Compound  Symmetry  System  Functional  Remark  ΔE_sub [eV]
IrCo2Pt  P4/nmm  Cu atom occupying a Pt lattice site, site fraction 1/8  PET-OMat-S (machine-learned potential)  -  0.19
RhSn2  I4/mcm  As atom occupying a Sn lattice site, site fraction 1/16  r²SCAN  -  0.46
MnFePt2Ni4  C2/m  Zn atom occupying a Fe lattice site, site fraction 1/4  GGA-PBEsol  doubtful: it relaxed to a cell whose proportions differ from the given one's by over 8%  -0.84
pyrite-type PdN2  -  O atom occupying a N lattice site, site fraction 1/32  MACE-MPA-0 (machine-learned potential)  -  -0.72
Li2BeSiTe4  I-4  Al atom occupying a Be lattice site, site fraction 1/4  r²SCAN  -  0.77
Ag2SiTe3  Cm  Hg atom occupying an Ag lattice site, site fraction 1/12  HSE  doubtful  0.85
BaLa2O4  Fd-3m  Rb atom occupying a Ba lattice site, site fraction 1/4  r²SCAN  -  4.75
Ag4TeO4S  P2_13  Se atom occupying a S lattice site, site fraction 1/4  SevenNet-l3i5 (machine-learned potential)  -  3.06